{"compound": "δ-ZnCl2(100)", "system": "reaction Zn(acac)* + Cl* + Hacac(g) → Zn(acac)2* + HCl(g) at a top Zn atom (originally bonded to 4 Cl), 1.82 nm² cell", "method": "rev-vdW-DF2//r²SCAN+rVV10", "remark": "not checked against measurements", "reaction energy for uptake of the ligand [eV]": 0.71}